| compound | symmetry | case | functional | remark | result |
|---|---|---|---|---|---|
| titanium tin selenide Ti2SnSe6 | P-3m1, No. 164 | on the lattice of Hf2SnSe6 | PBEsol+DMFT | - | maximum PM-phase persistent d-shell moment 0.052 Bohr magnetons; largest unscreened (instantaneous) d-shell local moment 1.433 Bohr magnetons |
| BaCuGaSn2 | I4mm | - | PBEsol | - | elastic tensor component C33 93.51 GPa; elastic tensor component C44 44.04 GPa; orientationally averaged unscreened plasma frequency 5.153 eV; Drude ħω_p (ab-plane component) 5.757 eV; c-axis unscreened plasma energy 3.658 eV; orientationally averaged ρλ figure of merit 16.51 10⁻¹⁶ Ω m² |
| MoPt3 intermetallic | Pmmn, No. 59 | -0.8% biaxial strain in the (100) plane | PBEsol | - | min. optical phonon freq. at Γ (imag. as negative) 92.81 cm^-1 |
| SrCaHg2Sn2 | P3m1 | - | LDA | doubtful: it includes the strain energy of another functional's geometry | formation energy from the elements -0.67 eV/atom |